Compound & Space group & Case & Functional & Volume per atom [Å^3/atom] \\
\hline
Cu$_{2}$ZnSiSSe$_{3}$ & Cm & -0.8% biaxial strain in the (001) plane & LDA & 19.4 \\
ordered Sn$_{0.25}$Ge$_{0.125}$Si$_{0.625}$ & P3m1 & +1.6% biaxial strain in the (0001) plane & HISS+SOC & 24.1 \\